Computed values

Nb4 Ti1 in C2/m, -0.8% uniaxial strain along [100] | TASK | DOS within ~0.2 eV of EF: 1.264 states/eV per atom